Computed values

Ta3Se2 (Aem2, orthorhombic) by r2SCAN+rVV10 → hole mass (along c) 0.41 m_e, hole mass (along a) 0.99 m_e, hole mass (along b) 2.3 m_e
FrRb2Ag3As2 (R-3m, rhombohedral) by r2SCAN+rVV10 → electron mass (in the ab plane) 0.26 m_e, electron mass (along c) 0.48 m_e
Ag3Cr(NH3)6(CN)6·2H2O (P-1) by r2SCAN+rVV10 → elastic constant (C24) -2.8 GPa, elastic constant (C25) -0.1 GPa, elastic constant (C26) -1.4 GPa, elastic constant (C34) -9.1 GPa, elastic constant (C35) 0.8 GPa, elastic constant (C36) -0.8 GPa
RbMn3O6 (C2/m) by r2SCAN+U → distance to the next valence band of its spin 1.53 eV
BaCa6O(PO4)4 (R-3m) by r2SCAN meta-GGA → nearest neighbours (P–O) 1.53 Å, nearest neighbours (Ca–O) 2.36 Å, nearest neighbours (Ba–O) 2.82 Å
Nb4FeGe3 (I4/mcm, tetragonal) by r2SCAN meta-GGA → shear modulus 93.6 GPa, Young's modulus 240 GPa, Poisson ratio 0.28, density 8.44 g/cm³, hydrostatic bulk modulus 182 GPa, universal anisotropy index 0.38
Mg2Co6C (Fm-3m, cubic) by r2SCAN meta-GGA → states at the Fermi level per eV per atom of its element (Co 3d) 0.65, states at the Fermi level per eV per atom of its element (C 2p) 0.39
LiBaP (P63/mmc, hexagonal) by HSE06 hybrid DFT → calculated least direct gap 1.68 eV, calculated band gap with spin-orbit coupling 1.66 eV
Rb2CaNp3O12 (C2/m, monoclinic) by r2SCAN+U → volume 18.9 Å³ per atom
Y4GeSbSe2 (P2/m, monoclinic) by r2SCAN+rVV10 → states at the Fermi level per eV per atom of its element (Y 4d) 0.36, states at the Fermi level per eV per atom of its element (Ge 4s) 0.002, states at the Fermi level per eV per atom of its element (Ge 4p) 0.090, states at the Fermi level per eV per atom of its element (Sb 5s) 0.002, states at the Fermi level per eV per atom of its element (Sb 5p) 0.077, states at the Fermi level per eV per atom of its element (Se 4p) 0.048
BaPtZn2Ga (Imm2, orthorhombic) by r2SCAN meta-GGA → colour CIELAB (L*) 86, colour CIELAB (a*) -4, colour CIELAB (b*) 9, colour CIELAB (C*) 10
CaLaRhCu (Amm2, orthorhombic) by r2SCAN meta-GGA → states at the Fermi level per eV per atom of its element (Ca 3d) 0.40, states at the Fermi level per eV per atom of its element (La 5d) 0.79, states at the Fermi level per eV per atom of its element (La 4f) 0.086, states at the Fermi level per eV per atom of its element (Rh 4d) 0.28, states at the Fermi level per eV per atom of its element (Cu 3d) 0.055